Calculated properties

1. Hg$_{2}$Zn$_{2}$S$_{3}$Se (space group Cm, monoclinic), (010) facet, t$_{film}$ = 8.0 Å: HSE06 mean nearest-neighbour (NN) spacing 2.362 Å, vertical distance between the film's topmost and bottommost nuclei 6.622 Å, shortest interatomic contact 2.267 Å
2. ZrTaSi (space group I4/mmm, tetragonal), (001) facet, t$_{film}$ = 21.9 Å: r2SCAN mean nearest-neighbour (NN) spacing 2.745 Å, vertical distance between the film's topmost and bottommost nuclei 19.54 Å, shortest interatomic contact 2.718 Å